Computed values

HSE06 predicts that a (010) slab of Ir2Ta (ca. 12 Å thick) has a density of states within about 0.2 eV of the Fermi level of 0.349 states/eV per atom.
HSE06 gives the (010) surface of Pt2Se2Y7 (Imm2) (slab thickness = 7.5 Å) a density of states within about 0.2 eV of the Fermi level of 0.955 states/eV per atom.
PBEsol predicts that NbV4W5 (P4/mmm) has a density of states within about 0.2 eV of the Fermi level of 0.760 states/eV per atom, a shear modulus (Hill average) of 73.00 GPa, a Young's modulus (Hill average) of 200.3 GPa, an elastic constant C11 of 394.8 GPa, an elastic constant C12 of 187.3 GPa and an elastic constant C13 of 193.5 GPa.
r2SCAN gives the (100) surface of Mo2N3Ti2 (I4/mmm) (slab thickness = 6.3 Å) a density of states within about 0.2 eV of the Fermi level of 0.553 states/eV per atom.